DFT results

(0 1 0)-oriented Mn2TiSe4 surface (Cm), thickness t = 3.5 Å
functional: PBEsol
γ_surf: 0.39 J/m2

Bi8Te3 (R-3m)
functional: r²SCAN+rVV10
formation energy from the elements: -0.12 eV/atom

MgY2ZrO6 (P21/c), neutral point defect V_Mg, pure-element reservoirs, 40-atom supercell
functional: HSE06
remark: doubtful: it includes the strain energy of another functional's geometry
ΔEf: 10.65 eV

Heusler MnCo2Si (Fm-3m), As substituting for Si, 1 in 8
functional: HSE06
near-Fermi-level density of states (DOS, window half-width ≈ 0.4 eV): 0.247 states/eV per atom
spin polarization ratio near the Fermi energy: 35.45 %
net magnetic moment of the simulation cell (spin only): 41.28 μ_B
maximum site-projected spin moment: 3.513 μ_B

Ba2Pt5Au5 (Pmmm)
functional: AM05
near-Fermi-level density of states (DOS, window half-width ≈ 0.4 eV): 0.483 states/eV per atom

Mg2Pd5Al (Pbam), Cd substituting for Mg, 1 in 8
functional: HLE17
near-Fermi-level density of states (DOS, window half-width ≈ 0.4 eV): 0.221 states/eV per atom

TiCoAl (I4mm), neutral point defect V_Al, 27-atom host supercell
functional: r²SCAN+rVV10
near-Fermi-level density of states (DOS, window half-width ≈ 0.4 eV): 0.873 states/eV per atom

Nb2AuC (P63/mmc), Ge substituting for C, 1 in 8
functional: r²SCAN-L
remark: doubtful: it includes the strain energy of another functional's geometry
substitution energy E_sub: 4.01 eV

MgScAu4Al2 (R-3m), neutral Mg vacancy, 32-atom cell
functional: HSE06
near-Fermi-level density of states (DOS, window half-width ≈ 0.4 eV): 0.319 states/eV per atom

Mo3ReS6Se2 (Imm2), vanadium atom occupying a Mo lattice site (next to 6 S), site fraction 1/6
functional: rVV10
substitution energy E_sub: -1.31 eV

AgCdHgAlS4 (Ama2)
functional: PET-OMat-S (machine-learned potential)
formation energy from the elements: -0.52 eV/atom

RuIr2Co2 (R-3m)
functional: PBEsol
second-order elastic constant C13: 137.5 GPa
second-order elastic constant C33: 576.5 GPa
second-order elastic constant C44: 159.6 GPa
maximum site-projected spin moment: 1.280 μ_B
ν_VRH: 0.246
polycrystalline longitudinal elastic wave velocity vl: 5.861 km s⁻¹